Simulation summary

| Crystal | Method | Remark | Result |
|---|---|---|---|
| Ag(001) on SiO2(0001) (quartz structure) | r2SCAN+rVV10 | - | vertical distance across the interface 2.98 Å |
| interface between osmium(0001) and magnesium oxide (001) | r2SCAN+rVV10 | - | vertical distance across the interface 2.94 Å |
| Ir(111) on BaO-ended BaTiO3(001) (cubic perovskite structure) | r2SCAN+rVV10 | - | vertical distance across the interface 3.34 Å |
| Rh(111) on Sr-ended SrVO3(001) (cubic perovskite structure) | r2SCAN+rVV10 | - | vertical distance across the interface 3.03 Å |
| vanadium(110)/single-layer germanium monosulfide junction | r2SCAN+rVV10 | the sheet didn't stay whole | out-of-plane spacing between the 2D layer and the electrode 1.734 Å |
| Zn(0001) on NaCl(001) (rock salt structure) | r2SCAN+rVV10 | - | vertical distance across the interface 3.27 Å |
| interface between bismuth(0001) and tin monoxide (001) | r2SCAN+rVV10 | - | vertical distance across the interface 2.92 Å |
| interface between aluminum(001) and potassium chloride (001) | r2SCAN+rVV10 | - | vertical distance across the interface 3.15 Å |